Calculated properties

Within r2SCAN+rVV10//rev-vdW-DF2, the surface reaction SiH3N(CH3)2* → SiH2N(CH3)2* + H* on CsCl-type RuSi (110), Ru/Si-terminated, carrying 7.2 Cl per nm² beforehand (supercell area of 0.97 nm²) (remark: the same calculation in rev-vdW-DF2 missed its lab check on clean surfaces' barriers; the surface itself rearranges; the layer rearranges into a higher form than its reference, and a lower one may exist; the barrier may be too high, as the path starts above the reactants' lowest state) is found to have a reaction barrier measured from the adsorbed reactant of 0.46 eV. Within r2SCAN+rVV10//rev-vdW-DF2, the reaction Ni(CH2CHCH2)(Cp)* → Ni(CH2CHCH2)* + (Cp)* on Ni/Si-terminated NiSi(111) precovered with 2.6 N(CH3)2 per nm² (supercell area of 1.16 nm²) (remark: the same calculation in rev-vdW-DF2 missed its lab check on clean surfaces' barriers; the layer rearranges into a higher form than its reference, and a lower one may exist; the barrier may be too high, as the path starts above the reactants' lowest state) is found to have a reaction barrier measured from the adsorbed reactant of 0.89 eV. Within rev-vdW-DF2, the reaction MoO2(acac)2* → MoO2(acac)* + acac* on Mo(110) precovered with 14.3 Al per nm² (1.75 nm² cell, acac: acetylacetonate) (remark: this method missed its lab check on clean surfaces' barriers; the barrier may be too high, as the path starts above the reactants' lowest state; a lower path, on which other bonds change too, may exist; only an estimate, as no saddle converged; further bonds break past the saddle) is found to have a reaction barrier measured from the adsorbed reactant of 1.65 eV, a transition-state energy referenced to the vapour-phase reactant of -3.44 eV and a ΔE_a,app (covered − clean), with gas-phase reference states of 2.52 eV. Within rev-vdW-DF2, the reaction cyclo[C(CH2CH3)(SiCl)CHCHCHCH]* → cyclo[C(CH2CH3)(Si)CHCHCHCH]* + Cl* on Co/Si-terminated CoSi2(110) (remark: this method missed its lab check) is found to have a reaction barrier measured from the adsorbed reactant of 0.48 eV. the reaction chd* → cyclo[CH2CHCHCHCHCH]* + H* on Rh(111) precovered with 1.9 (MeCp) per nm² (1.57 nm² cell, chd: 1,3-cyclohexadiene) was studied in r2SCAN+rVV10//rev-vdW-DF2 (remark: the same calculation in rev-vdW-DF2 missed its lab check on clean surfaces' barriers; the saddle is mainly another motion than the bond's breaking; the slab's lower magnetic state isn't used), where its reaction barrier measured from the adsorbed reactant equals 0.38 eV. Within rev-vdW-DF2, the dissociation step *CH3C(C)(O)O → *CH3C(O)O + *C on the (100) facet of Ir (remark: this method missed its lab check) is found to have a reaction barrier measured from the adsorbed reactant of 0.39 eV. the reaction HCl* → Cl* + H* on Si-terminated MnP-type RhSi(011) (axes b < a < c) precovered with 8.8 Cl per nm² (1.58 nm² cell) was studied in RPBE//rev-vdW-DF2 (remark: the saddle has no imaginary mode on a rigid slab; the reactant is unbound in this method, so this means little), where its reaction barrier measured from the adsorbed reactant equals 0.55 eV. the reaction Zr(CH3O)(MeCp)* → Zr(CH3O)* + (MeCp)* on Al-terminated D023-ZrAl3(110) was studied in rev-vdW-DF2 (remark: this method missed its lab check; DFT didn't follow the whole path; the saddle is mainly another motion than the bond's breaking), where its reaction barrier measured from the adsorbed reactant equals 1.91 eV. Within optB88-vdW//rev-vdW-DF2, the reaction CH3N(CH3)CHCH2* → N(CH3)2* + CH2CH* on Al-terminated NiAl(100) (remark: the same calculation in rev-vdW-DF2 missed its lab check) is found to have a reaction barrier measured from the adsorbed reactant of 0.94 eV and a transition-state energy referenced to the vapour-phase reactant of -1.56 eV. the HfSi(210) surface reaction CH3CH2CHC* → CH3CHCHC* + H* (Si-terminated slab, cell edges b < c < a) was studied in rev-vdW-DF2 (remark: this method missed its lab check), where its reaction barrier measured from the adsorbed reactant equals 0.49 eV. the decomposition CH3OH* → CH3* + OH* at 1.3 (Cp) nm⁻² precoverage on Ru(0001) (supercell area of 1.59 nm²) was studied in RPBE//rev-vdW-DF2 (remark: a structure isn't fully relaxed; a lower path, on which other bonds change too, may exist), where its reaction barrier measured from the adsorbed reactant equals 1.49 eV, its reverse activation barrier from the separately adsorbed products equals 2.10 eV and its transition-state energy referenced to the vapour-phase reactant equals 1.52 eV. the reaction Ru(CO)4* → Ru(CO)3* + CO* on Al-terminated RuAl(100) precovered with 1.9 CH3CH(CH2)CH3 per nm² (supercell area of 1.07 nm²) was studied in optB88-vdW//rev-vdW-DF2 (remark: the same calculation in rev-vdW-DF2 missed its lab check on clean surfaces' barriers; an adsorbed state may be short-lived; it may split as it lands; the top lies below the separated reactants or products), where its reaction barrier measured from the adsorbed reactant equals -0.01 eV. Within RPBE//rev-vdW-DF2, the reaction TiCpCl3* → TiCl3* + (Cp)* on Si-terminated C54-TiSi2(111) precovered with 7.3 CH3 per nm² (supercell area of 1.36 nm²) (remark: the surface itself rearranges; the layer rearranges into a lower form than its reference; counts from the reactant's rearranged layer; the top may be too high, as its layer is in a higher form than the reactant's; may include a further rebuilding of the surface; only an estimate, as no saddle converged; the reactant is unbound in this method, so this means little) is found to have a reaction barrier measured from the adsorbed reactant of 3.85 eV. CH2NH2* → CHNH2* + H* on the Si-terminated Mo5Si3(110) surface was studied in optB88-vdW//rev-vdW-DF2 (remark: the same calculation in rev-vdW-DF2 missed its lab check), where its reaction barrier measured from the adsorbed reactant equals 0.96 eV. the surface reaction HCl(ads) → Cl(ads) + H(ads) on tetragonal WSi2(112) (Si-terminated, F precoverage 12.1 nm⁻²) (supercell area of 1.24 nm²) was studied in rev-vdW-DF2 (remark: this method missed its lab check on clean surfaces' barriers; the surface itself rearranges; the layer has a lower arrangement that the search missed; the layer rearranges into a higher form than its reference, and a lower one may exist; the search may have missed a lower arrangement of the layer; may include a further rebuilding of the surface; the saddle is mainly another motion than the bond's breaking), where its reaction barrier measured from the adsorbed reactant equals 0.89 eV. the elementary step *SiHF3 → *SiHF2 + *F on tetragonal-phase MoSi2(110) with mixed Mo/Si termination was studied in r2SCAN+rVV10//rev-vdW-DF2 (remark: the same calculation in rev-vdW-DF2 missed its lab check; it probably has a faster way to split), where its reaction barrier measured from the adsorbed reactant equals 1.19 eV and its transition-state energy referenced to the vapour-phase reactant equals -0.01 eV. Within rev-vdW-DF2, the reaction H2* → 2 H* on Al-terminated Al3Ti(110) precovered with 21.4 H per nm² (supercell area of 1.4 nm²) (remark: this method missed its lab check on clean surfaces' barriers; the barrier may be too high, as the path starts above the reactants' lowest state; the layer rearranges into a higher form than its reference, and a lower one may exist; DFT didn't follow the whole path) is found to have a reaction barrier measured from the adsorbed reactant of 1.52 eV and a transition-state energy referenced to the vapour-phase reactant of 1.44 eV. Within optB88-vdW//rev-vdW-DF2, Al(CH3)Cl* dissociation to AlCl* and CH3* on the Al-terminated Al3Ta(110) surface at a precoverage of 9.3 C nm⁻² (supercell area of 1.4 nm²) (remark: the same calculation in rev-vdW-DF2 missed its lab check on clean surfaces' barriers; the surface itself rearranges; the layer rearranges into a higher form than its reference, and a lower one may exist; an adsorbed state may be short-lived; the layer has a lower arrangement that the search missed; the search may have missed a lower arrangement of the layer; may include a further rebuilding of the surface; only an estimate, as no saddle converged) is found to have a reaction barrier measured from the adsorbed reactant of 0.37 eV. Within rev-vdW-DF2, the reaction SiH4* → SiH3* + H* on Si-terminated Mo3Si(110) precovered with 8.9 Cl per nm² (1.35 nm² cell) (remark: this method missed its lab check on clean surfaces' barriers; the layer rearranges into a higher form than its reference, and a lower one may exist) is found to have a reaction barrier measured from the adsorbed reactant of 1.08 eV, a reverse activation barrier from the separately adsorbed products of 0.53 eV and a transition-state energy referenced to the vapour-phase reactant of 0.91 eV. the reaction CN* → C* + N* on Al/Cu-terminated θ-CuAl2(101) was studied in RPBE//rev-vdW-DF2 (remark: the saddle has no imaginary mode on a rigid slab; the surface itself rearranges), where its reaction barrier measured from the adsorbed reactant equals 1.95 eV. Within RPBE//rev-vdW-DF2, the reaction Zr(CH3O)(MeCp)* → Zr(MeCp)* + CH3O* on Si-terminated ZrSi2(021) (axes c < a < b) is found to have a reaction barrier measured from the adsorbed reactant of 0.45 eV. the reaction Hf(NH2)CpCl3* → Hf(NH2)CpCl2* + Cl* on Hf/N-terminated HfN(100) was studied in rev-vdW-DF2 (remark: this method missed its lab check), where its reaction barrier measured from the adsorbed reactant equals 0.46 eV. the reaction SiH2I2* → SiHI2* + H* on Si-terminated PtSi(011) (axes b < a < c) precovered with 6.3 I per nm² (supercell area of 1.58 nm²) was studied in RPBE//rev-vdW-DF2 (remark: the surface itself rearranges; the reactant is unbound in this method, so this means little), where its reaction barrier measured from the adsorbed reactant equals 3.21 eV. the SiH2Cl2* → SiHCl2* + H* step on Ni-terminated δ-Ni2Si(100), indexed with b < a < c, at an Si precoverage of 13.4 nm⁻² (supercell area of 1.05 nm²) was studied in rev-vdW-DF2 (remark: this method missed its lab check on clean surfaces' barriers; the surface itself rearranges), where its reaction barrier measured from the adsorbed reactant equals 0.55 eV, its reverse activation barrier from the separately adsorbed products equals 1.89 eV and its transition-state energy referenced to the vapour-phase reactant equals 0.12 eV. Within r2SCAN+rVV10//rev-vdW-DF2, the dissociation of adsorbed SiH2I2 into adsorbed SiHI2 and H on Co/Si-terminated CoSi(100) with 5.1 preadsorbed I atoms per nm² (supercell area of 1.17 nm²) (remark: the same calculation in rev-vdW-DF2 missed its lab check on clean surfaces' barriers; it may split as it lands; the layer rearranges into a higher form than its reference, and a lower one may exist; the search may have missed a lower arrangement of the layer; the slab's lower magnetic state isn't used) is found to have a reaction barrier measured from the adsorbed reactant of 0.35 eV.